First-principles data

Formula; Symmetry; Case; Method; B-induced change in net cell magnetic moment (one atom added) [μ_B]
orthorhombic HfTaN2; Pbcm; B_i; r2SCAN meta-GGA; 0.00